Computed values

With N12, we obtain for Sb3InTe6 (R-3m) (R-3m ordered phase, 0% dissimilar pairs) (remark: doubtful: it includes the strain energy of another functional's geometry) a total energy with respect to the R3m-ordered phase of 0.495 meV/atom.
Calculations on Be3ZnTe3S (Ima2) with DFT (LDA) (remark: doubtful: it includes the strain energy of another functional's geometry) yield a total energy with respect to the R3m-ordered phase of 3.545 meV/atom.
Calculations on TaTiNbW4Cr (R-3m) (R-3m ordered phase, 0% dissimilar pairs) with AM05 (remark: doubtful: it includes the strain energy of another functional's geometry) yield a total energy with respect to the R3m-ordered phase of 0.552 meV/atom.
Calculations on Ag3NbSeTe3 (Ima2) (Cm ordered phase, 42% dissimilar pairs) with hybrid DFT (HSE06) yield a total energy with respect to the R3m-ordered phase of 2.984 meV/atom.
Calculations on CdZn3Se3Te (Ima2) with hybrid DFT (HSE06) yield a total energy with respect to the R3m-ordered phase of 2.860 meV/atom.
Calculations on Pb3MgSnSe5 (R-3m) (R-3m order with 33% unlike pairs) with DFT-PBEsol yield a total energy with respect to the R3m-ordered phase of 0.032 meV/atom.
Calculations on RaSrSTe (P2_1/m) (Pm ordered phase, 50% dissimilar pairs) with OFR2 (remark: doubtful: it includes the strain energy of another functional's geometry) yield a total energy with respect to the R3m-ordered phase of -2.554 meV/atom.
With r²SCAN+D3(BJ), we obtain for bismuth indium selenide (Bi3InSe6) (R-3m) (R-3m ordered phase, 0% dissimilar pairs) (remark: doubtful: the cell's symmetry or starting geometry may have kept it from a lower structure) a total energy with respect to the R3m-ordered phase of 5.773 meV/atom.
Calculations on BaCaSeTe (P2/m) (Pm ordered phase, 67% dissimilar pairs) with DFT-PBEsol yield a total energy with respect to the R3m-ordered phase of 24.56 meV/atom.
Calculations on the Au-In-Sn compound Au2InSn (Pm) (Pm ordered phase, 100% dissimilar pairs) with DFT (r2SCAN) (remark: doubtful) yield a total energy with respect to the R3m-ordered phase of 13.83 meV/atom.
Calculations on Mg3HgTeSe3 (Ima2) with hybrid DFT (HSE06) yield a total energy with respect to the R3m-ordered phase of 2.909 meV/atom.
Calculations on Ga3AlN3P (Ima2) with PBEsol+D3(BJ) (remark: doubtful: it includes the strain energy of another functional's geometry) yield a total energy with respect to the R3m-ordered phase of 21.34 meV/atom.
Calculations on Pb7Se3Te4 (R-3m) (R-3m ordered phase, 14% dissimilar pairs) with hybrid DFT (HSE06) (remark: doubtful: it includes the strain energy of another functional's geometry) yield a total energy with respect to the R3m-ordered phase of -0.100 meV/atom.
With MS1, we obtain for ordered InAs0.5Sb0.5 (P-4m2) (remark: doubtful: it includes the strain energy of another functional's geometry) a total energy with respect to the R3m-ordered phase of -2.936 meV/atom.
With BLYP, we obtain for the Ta-Ru-Cu-Pt compound TaRuCu3Pt (Cc) (remark: doubtful: it includes the strain energy of another functional's geometry) a total energy with respect to the R3m-ordered phase of -9.598 meV/atom.
Calculations on Cs2K2CdAsP (R-3m) (R-3m order with 0% unlike pairs) with DFT-PBEsol yield a total energy with respect to the R3m-ordered phase of 0.014 meV/atom.